Computed values

DFT-r2SCAN run on RaTl2GePo4 [P-421c, No. 114] finished: formation energy = -0.55 eV/atom